Q: What does r²SCAN give for orthorhombic MgZnGa4 (space group Pmmm, orthorhombic)?
A: The calculated E_g is 0.00 eV.

Q: What does HSE06 give for AgPaCl6 (space group C2/m)?
A: The calculated E_g is 2.98 eV.

Q: What does HSE06 give for monoclinic RbMnGeBr5 (space group C2/c, monoclinic)?
A: The calculated E_g is 3.17 eV.

Task: estimate the r²SCAN result for tetragonal Mg2ZrCu (space group I4/mmm, tetragonal).
Answer: calculated E_g 0.00 eV

Task: estimate the r²SCAN result for orthorhombic Er6Co2Ga (space group Immm, orthorhombic) (remark: 4f levels left out).
Answer: calculated E_g 0.00 eV

Task: estimate the HSE06 result for CrSnF4 (space group I41md).
Answer: calculated E_g 3.47 eV

Q: What does HSE06 give for orthorhombic CeNiSnH (space group Pnma, orthorhombic)?
A: The calculated E_g is 0.00 eV.

Q: What does r²SCAN+U give for triclinic NaCu2NiCl6 (space group P-1, triclinic)?
A: The calculated E_g is 0.09 eV.

Task: estimate the HSE06 result for PuZrN2Te (space group P21/m).
Answer: calculated E_g 0.33 eV

Task: estimate the HSE06 result for cubic tin(IV) selenite (space group Pa-3, cubic).
Answer: calculated E_g 4.69 eV

Task: estimate the HSE06 result for C10H14O2 (space group Cc).
Answer: calculated E_g 6.02 eV

Q: What does HSE06 give for triclinic CsLaGe2Br8 (space group P-1, triclinic)?
A: The calculated E_g is 3.70 eV.

Task: estimate the HSE06 result for LaAgTe2 (space group P-421m).
Answer: calculated E_g 1.64 eV

Q: What does r²SCAN give for Cs5KF6 (space group C2/m)?
A: The calculated E_g is 6.19 eV.

Task: estimate the HSE06 result for rhombohedral Sr2AuP (space group R3m, rhombohedral).
Answer: calculated E_g 0.84 eV

Task: estimate the r²SCAN result for orthorhombic Ni3Pt (space group Pmm2, orthorhombic).
Answer: calculated E_g 0.00 eV

Task: estimate the r²SCAN+U result for monoclinic Rb2UI4F2 (space group C2/m, monoclinic).
Answer: calculated E_g 2.09 eV

Q: What does HSE06 give for monoclinic Nd(SH)2Cl (space group P21/m, monoclinic) (remark: 4f levels left out)?
A: The calculated E_g is 3.59 eV.

Task: estimate the HSE06 result for tetragonal Ba4ZrAs4 (space group P42/nmc, tetragonal).
Answer: calculated E_g 1.46 eV

Task: estimate the HSE06 result for KSr2AtO6 (space group R-3).
Answer: calculated E_g 3.09 eV

Task: estimate the HSE06 result for monoclinic PbHSe (space group P21/c, monoclinic).
Answer: calculated E_g 1.82 eV

Task: estimate the HSE06 result for orthorhombic KCuHfF7 (space group Cmcm, orthorhombic).
Answer: calculated E_g 5.02 eV

Q: What does HSE06 give for orthorhombic KMn2Ti2O7 (space group Imm2, orthorhombic)?
A: The calculated E_g is 0.00 eV.

Q: What does HSE06 give for monoclinic zirconium tritelluride (space group P21/m, monoclinic)?
A: The calculated E_g is 0.00 eV.
Measurements on it find a band gap of 0 eV (monoclinic, a metal, no gap).

Task: estimate the r²SCAN result for hexagonal BaPt3Au2 (space group P6/mmm, hexagonal).
Answer: calculated E_g 0.00 eV

Q: What does r²SCAN+rVV10 give for Y4InS2 (space group Cmcm)?
A: The calculated E_g is 0.00 eV.

Task: estimate the r²SCAN result for hexagonal Pt2Zn3Ge2 (space group P63/mmc, hexagonal).
Answer: calculated E_g 0.00 eV

Task: estimate the HSE06 result for rhombohedral CsSn2(AsO4)3 (space group R-3c, rhombohedral).
Answer: calculated E_g 4.25 eV

Q: What does HSE06 give for rhombohedral YScCS (space group R3m, rhombohedral)?
A: The calculated E_g is 0.38 eV.

Task: estimate the HSE06 result for monoclinic YSb3O9 (space group P21/m, monoclinic).
Answer: calculated E_g 3.38 eV

Q: What does HSE06 give for rhombohedral BiCoSe2 (space group R-3m, rhombohedral)?
A: The calculated E_g is 0.00 eV.

Task: estimate the HSE06 result for monoclinic Sr3CeTh2As6 (space group C2/m, monoclinic).
Answer: calculated E_g 0.86 eV